At the ωB97X-D3(BJ) level, gaseous BiOCl (name: chlorooxobismuth) shows a Hirshfeld charge on the Bi atom of 0.68 e, a Hirshfeld charge on the O atom of -0.44 e and a Hirshfeld charge on the Cl atom of -0.24 e. At the ωB97X-D3(BJ) level, gaseous Hf(OSi(NH2)3)(CH3O)3 shows a dipole moment of 1.39 D. According to r²SCAN+rVV10, a freestanding (111)-oriented HfO2 thin film 5 cation layers thick, cut from the ferroelectric orthorhombic Pca2_1 phase (polar axis c, with 1 × (O replaced by N on the positive face and H⁺ added on the negative face) per 45 Å² cell) (remark: not checked against measurements) has a polar displacement in the film's middle as a share of the bulk's (along the bulk's direction) of 101 %, a polar displacement of the cations relative to the anions in the film's middle (in-plane magnitude) of 0.227 Å and a polar displacement of the cations relative to the anions in the film's middle (toward the positive face) of 0.181 Å. At the r²SCAN + T-matrix and Boltzmann transport level, a Ti atom occupying a Ga lattice site (Ti(Ga)) in GaP (charge +1, no free-carrier scattering, 1e20 defects/cm³) (remark: this method missed its lab check on dopants that give free carriers) shows a lattice thermal conductivity at 300 K (with only the defect's mass change) of 92.3 W/(m K). At the r²SCAN+rVV10 level, acetic acid adsorbed on fluorinated monoclinic ZrO2(-111), with 18.0 F per nm² (coverage 0.75 per nm², intact) (remark: the surface is metastable, as it has a lower form; a bond of the surface opens) shows a net Bader charge on the adsorbate of 0.10 e and a vacuum level shift on adsorption of -0.73 eV. At the RPBE//rev-vdW-DF2 level, scission of IrF5* into IrF4* and F* on the (011) face of IrSi terminated by Si (axes b < a < c) (remark: this method puts whole depositions too far uphill) shows a reaction energy (each species adsorbed separately) of -1.95 eV. At the r²SCAN+rVV10 level, wurtzite-structure Al0.75Sc0.25N with 8.33% of its cation sites occupied by Ga (stress-free, one quasi-random Al32Sc12Ga4N48 cell, uniform polarization reversal through the layered hexagonal structure) (remark: this method missed its lab check; real films switch at far lower fields) shows an intrinsic coercive field from the path's steepest slope (forward) of 19.2 MV/cm and an intrinsic coercive field from the path's steepest slope (backward) of 18.3 MV/cm. According to HSE06-D3(BJ)//r²SCAN+rVV10, the reaction Al* + 3 CH3OH(g) → Al vacancy holding 3 H + Al(OCH3)3(g) at a top Al atom (originally bonded to 3 O) on bare α-Al2O3(0001) (1.37 nm² cell) (remark: r2SCAN+rVV10 missed its lab check on which materials etch) has an overall reaction energy per atom removed of -0.18 eV. According to RPBE//rev-vdW-DF2, the reaction Ti(C2H5)Cl3* + H* → TiCl3* + C2H6* on Al-terminated γ-TiAl(110) (remark: a much lower path may exist) has an activation barrier from the separately adsorbed reactants of 1.12 eV. According to r2SCAN, LaCuSb2 [P4/nmm] (r2SCAN structure) (remark: without dispersion, so weakly bound layers or chains may lie too far apart) has a product ρλ of resistivity and mean free path (constant mean free path, along a) of 15.5 ×10⁻¹⁶ Ω m², a product ρλ of resistivity and mean free path (constant mean free path, along c) of 126 ×10⁻¹⁶ Ω m² and a product ρλ of resistivity and mean free path (constant mean free path, from the conductivity's mean over directions) of 21.9 ×10⁻¹⁶ Ω m². According to ωB97M-V without VV10//ωB97X-D3(BJ), gaseous BF3(PMe3) (name: trifluoro(trimethylphosphine)boron) has a dipole moment of 7.06 D. At the rev-vdW-DF2//r²SCAN+rVV10 level, AlCl3 on an a-InGaZnO4 surface with an OH density of 6.9 nm⁻² (coverage 0.86 per nm², intact) (remark: not checked against measurements; one small patch, and a learned potential made the glass; counts from the monomer, though the vapour can be largely dimers; the surface is metastable, as it has a lower form; a bond of the surface opens) shows an adsorption energy (negative if bound) of -2.52 eV. According to r²SCAN + Boltzmann transport with electron-phonon scattering, B19 WIr (axes b < a < c) (remark: this method missed its lab check) has a phonon-limited resistivity at 295 K (along a) of 11.7 μΩ cm, a phonon-limited resistivity at 295 K (along b) of 11.6 μΩ cm, a phonon-limited resistivity at 295 K (along c) of 11.6 μΩ cm, a phonon-limited resistivity at 295 K (from the conductivity's mean over directions) of 11.7 μΩ cm and an electron mean free path at 295 K, as ρλ over the phonon-limited resistivity of 6.60 nm. At the HISS level, a P–H defect pair (P(Si)–H(i)) in β-Si3N4 (net spin 0 μB at charge +2 and 1 μB at charge +1, in a metastable form at charge +2) (remark: a lower electronic state was found; it has rearranged away from the named sites; one charge is never the lowest (negative U); the pair isn't bound at some charges; the carrier changes its orbital on the way; one vibration describes it poorly; such barriers missed their lab check, and real ones can be far lower) shows a classical capture barrier from the configuration-coordinate curves (hole capture at charge +1) of 0.24 eV. According to r²SCAN+rVV10 on rescaled r²SCAN geometries, F trapped at a vacancy of Al in Mo3Al [Pm-3n] (F next to 5 Mo) (remark: not checked against measurements) has a binding energy of interstitial F to the vacancy (positive if they attract, without zero-point energy) of 2.65 eV and a binding energy of interstitial F to the vacancy (positive if they attract, with zero-point energy from r2SCAN) of 2.68 eV. According to r²SCAN+rVV10, Sc single atom on pristine GaS monolayer, free-standing (where it lands) has a Bader charge of Sc of 0.97 e, a Hirshfeld moment of Sc of 1.65 μB, a net spin moment of 3 μB, a shortest Sc-S distance of 2.62 Å and a shortest Sc-Ga distance of 2.99 Å. According to ωB97X-D3(BJ), gaseous GeF2(OH) (name: difluoro(hydroxo)germanium) has a shortest Ge-F distance (center to ligand) of 1.728 Å, a longest Ge-F distance (center to ligand) of 1.739 Å, a Ge-O distance of 1.764 Å, a F-Ge-F angle of 106 degrees, a smallest F-Ge-O angle of 105 degrees and a largest F-Ge-O angle of 108 degrees. According to LDA, monoclinic P21/c Hf0.5Zr0.5O2 doped with 9.38% Si on the cation sites (stress-free, one quasi-random Zr15Hf14Si3O64 cell) (remark: not checked against measurements; the monoclinic phase is strongly distorted) has an energy relative to the polar Pca21 phase of -37.4 meV per formula unit. At the HSE06 on r²SCAN+rVV10 geometries level, wurtzite GaN with Ca on 8.33% of the cation sites and Ge on 8.33% of the cation sites (stress-free, one quasi-random Ga40Ca4Ge4N48 cell, lowest unconstrained path found for polarization reversal in 48 formula units) shows a calculated band gap (at the transition state) of 2.70 eV. According to transition-state theory on r²SCAN+rVV10, the reaction Ru(tmm)(CO)3 → Ru(tmm)(CO)2* + CO* (Ru(tmm)(CO)3 = tricarbonyl(trimethylenemethane)ruthenium) at a full inhibitor layer of butylamine (bound by BuNH2 → C4H10N* + ½ H2; 5.6 per nm²) on clean TiN(100) (1.78 nm² cell, gas at 10 Pa) (remark: not checked against measurements; from a constrained structure, not a true saddle; its electronic state is in doubt; with estimated vibrations) has a log10 of the prefactor of the reaction from the adsorbed state in s⁻¹ (250 °C) of 11.3 and a log10 of the rate constant of the reaction from the adsorbed state in s⁻¹ (250 °C) of -25.2. According to r²SCAN+rVV10, 1,5-cyclooctadiene adsorbed on α-cristobalite SiO2(101) with 4.9 single silanols per nm² (coverage 0.61 per nm², intact) has a shortest nonbonded distance from adsorbate C to surface H of 2.20 Å. According to r²SCAN + Boltzmann transport with a constant mean free path, OsSi [Pm-3m] (r2SCAN structure) (remark: this method missed its lab check; the mean Hall coefficient's sign depends on the scattering that is assumed; the bands' parts of the mean Hall coefficient nearly cancel, so unequal scattering could change even its sign) has an ordinary weak-field Hall coefficient at 295 K (negative if electron-like) of -1.50 ×10⁻¹⁰ m³/C. At the PBEsol (partly with r²SCAN force constants) + T-matrix and Boltzmann transport level, a Ge atom occupying a Sn lattice site (Ge(Sn)) in tetragonal rutile SnO2 (neutral, averaged over directions) (remark: the same calculation in r2SCAN missed its lab check) shows a lattice thermal conductivity at 300 K (1e17 defects/cm³) of 38.4 W/(m K), a lattice thermal conductivity at 300 K (1e18 defects/cm³) of 38.3 W/(m K), a lattice thermal conductivity at 300 K (1e19 defects/cm³) of 37.9 W/(m K), a lattice thermal conductivity at 300 K (1e20 defects/cm³) of 34.8 W/(m K) and a lattice thermal conductivity at 300 K (1e21 defects/cm³) of 23.1 W/(m K). According to r²SCAN+rVV10, the etch step (*NH)2(*O)SiF + HF(g) → (*NH)(*O)SiF2 + *NH2 (HF breaking the Si-N back bond) on amorphous Si2N2O with 1.7 NH2, 3.4 OH and 3.4 NH per nm² (at the Si that starts bonded to F at 1.59, O at 1.64, N at 1.69 and N at 1.71 Å, whose 1.71 Å bond breaks, 1.18 nm² cell) (remark: its edge-sharing tetrahedra may be unusually reactive; one patch of a glass that a learned potential made; one site of one small amorphous model; the surface is metastable, as it has a lower form) has a change in the cell's outward dipole (with the products adsorbed, from the surface before the step) of 0.03 e Å. According to r²SCAN+rVV10 on r²SCAN geometries, interstitially incorporated Cu in amorphous La2Si2O7 (mean over cells' lowest sites) (remark: not checked against measurements; a learned potential made the glass) has a transition level above valence band (+2/+1) of 1.71 eV and a transition level above valence band (+1/-1) of 3.60 eV. According to r²SCAN-D4//ωB97X-D3(BJ), the gas-phase dissociative ionization e⁻ + Nb(OMe)3 → Nb(OMe)2⁺ + OCH3 + 2 e⁻ (remark: not checked against measurements) has a thermochemical threshold energy at 0 K of 10.73 eV. According to r2SCAN, the Σ51 (117)[1-10] symmetric tilt grain boundary in bcc Mo (remark: not checked against measurements) has a work of separation of 4.74 J/m². According to r²SCAN+rVV10//rev-vdW-DF2, Mo(N(CH3)2)4 adsorbed on Si-terminated hexagonal MoSi2(10-11) (remark: the same calculation in rev-vdW-DF2 missed its lab check on binding energies) has a harmonic free energy of adsorption at 10 Pa (200 °C) of -0.90 eV, a harmonic free energy of adsorption at 10 Pa (300 °C) of -0.51 eV and a harmonic free energy of adsorption at 10 Pa (400 °C) of -0.12 eV. According to LAK on r²SCAN geometries, a Zn atom (neighbours O at 1.92, 1.93 and 1.95 Å; nearest metal In at 2.92 Å; 2.06 Å from the defect) at an O vacancy (charge +1; the missing O was bonded to 1 In and 2 Zn; nearest metals In at 1.7 Å, Zn at 2.1 Å, Zn at 2.7 Å, In at 3.6 Å and In at 3.6 Å) in amorphous In-Zn oxide (In:Zn = 5:1) (remark: a learned potential made the glass; this form is never the stable one in HSE06) has a net s spin on the atom (in its PAW sphere) of 0.006 electrons, a net p spin on the atom (in its PAW sphere) of 0.025 electrons and a net d spin on the atom (in its PAW sphere) of 0.020 electrons. At the HISS level, an O vacancy with added F near the interface of amorphous SiO2 on amorphous InGaZnO4 (model 2) (0.5 Å into the amorphous InGaZnO4 from interface 1) (remark: one site in one model; includes a wider rearrangement of the stack; not checked against measurements) shows a binding energy (positive if bound) relative to a free F atom (charge +1 before and after) of 6.33 eV and a binding energy (positive if bound) relative to a free F atom (Fermi level at the CBM of amorphous InGaZnO4) of 5.87 eV. According to PBE0-D3(BJ)//ωB97X-D3(BJ), the gas-phase ion-pair formation e⁻ + Me2O → OCH3⁺ (rearranged) + CH3⁻ + e⁻ (parent molecule: dimethyl ether) (remark: not checked against measurements) has a thermochemical threshold energy at 0 K of 10.79 eV. According to r2SCAN, t-HfO2:Mg (P42/nmc) with 3.12% Mg on the cation sublattice and 1.56% charge-compensating V_O on the O sublattice (clamped to the polar phase's (111) plane at -3% biaxial strain, in its own lowest orientation, one quasi-random Hf31MgO63 cell) (remark: the same calculation in r2SCAN+rVV10 missed its lab check; the tetragonal cell is distorted, and is tetragonal only on average) has a mean static permittivity (at fixed strain) of 18.9, a static permittivity normal to the film (at fixed strain, with its fourfold axis at about 55° to the film's normal) of 15.0, a lowest principal static permittivity (at fixed strain) of 14.8, a middle principal static permittivity (at fixed strain) of 17.9 and a highest principal static permittivity (at fixed strain) of 24.0.